First-principles data

anatase TiO2 (I41/amd) with H on 1.56% of the O sites (9.1×10²⁰ cm⁻³), periodic array of neutral dopants, at the undoped r2SCAN lattice, no spin-orbit coupling by TASK on r2SCAN geometries (remark: the same calculation in HSE06 missed its lab check) → cc component of the optical mass tensor for undoped host bands rigidly filled to the same electron density 6.26 m0, conductivity effective mass perpendicular to c (pristine host, rigid-band model, same electron density) 0.638 m0
substitutionally Cl-doped w-CdSe (P6₃mc), Cl_Se at 1.39% site fraction of the Se sublattice, 2.4×10²⁰ cm⁻³, periodic array of neutral dopants, at the undoped r2SCAN+rVV10 lattice, no spin-orbit coupling by LAK on r2SCAN geometries (remark: the same calculation in HSE06 missed its lab check) → cc component of the optical mass tensor for undoped host bands rigidly filled to the same electron density 0.252 m0, conductivity effective mass perpendicular to c (pristine host, rigid-band model, same electron density) 0.278 m0
HfS2 (P-3m1) with Cl on 2.08% of the S sites (6.2×10²⁰ cm⁻³), bulk layered crystal, periodic array of neutral dopants, at the undoped r2SCAN+rVV10 lattice, no spin-orbit coupling by TASK on r2SCAN+rVV10 geometries (remark: the same calculation in HSE06 missed its lab check) → cc component of the optical mass tensor for undoped host bands rigidly filled to the same electron density 3.63 m0, conductivity effective mass perpendicular to c (pristine host, rigid-band model, same electron density) 0.504 m0
wurtzite CdSe (P63mc) with Cl on 2.78% of the Se sites (4.9×10²⁰ cm⁻³), periodic array of neutral dopants, at the undoped r2SCAN+rVV10 lattice, no spin-orbit coupling by LAK on r2SCAN geometries (remark: the same calculation in HSE06 missed its lab check) → cc component of the optical mass tensor for undoped host bands rigidly filled to the same electron density 0.317 m0, conductivity effective mass perpendicular to c (pristine host, rigid-band model, same electron density) 0.349 m0
anatase-phase TiO2 (space group I41/amd) with 6.25% of the Ti atoms replaced by Ta (1.8×10²¹ cm⁻³), periodic array of neutral dopants, at the undoped r2SCAN lattice, no spin-orbit coupling by LAK on r2SCAN geometries (remark: the same calculation in HSE06 missed its lab check) → cc component of the optical mass tensor for undoped host bands rigidly filled to the same electron density 13.5 m0, conductivity effective mass perpendicular to c (pristine host, rigid-band model, same electron density) 0.782 m0
Ta-doped Zn2SnO4 (P4122), 12.5% Ta_Sn, 1.5×10²¹ cm⁻³, periodic array of neutral dopants, at the undoped r2SCAN lattice, no spin-orbit coupling by r2SCAN meta-GGA (remark: the same calculation in HSE06 missed its lab check) → cc component of the optical mass tensor for undoped host bands rigidly filled to the same electron density 0.465 m0, conductivity effective mass perpendicular to c (pristine host, rigid-band model, same electron density) 0.474 m0
HfS2:N (space group P-3m1) with N substituting 2.08% of S, [N_S] = 6.2×10²⁰ cm⁻³, bulk layered crystal, periodic array of neutral dopants, at the undoped r2SCAN+rVV10 lattice, no spin-orbit coupling by r2SCAN on r2SCAN+rVV10 geometries (remark: the same calculation in HSE06 missed its lab check) → optical effective mass along c of the undoped host in the rigid-band approximation at the same hole concentration 0.402 m0, optical (conductivity) effective mass of holes normal to the c axis (undoped host, RBA, same carrier density) 1.87 m0
2H-MoTe2 (P63/mmc) with Ta on 4.17% of the Mo sites (5.4×10²⁰ cm⁻³), bulk layered crystal, periodic array of neutral dopants, at the undoped r2SCAN+rVV10 lattice, no spin-orbit coupling by r2SCAN on r2SCAN+rVV10 geometries (remark: the same calculation in HSE06 missed its lab check) → optical effective mass along c of the undoped host in the rigid-band approximation at the same hole concentration 2.08 m0, optical (conductivity) effective mass of holes normal to the c axis (undoped host, RBA, same carrier density) 1.04 m0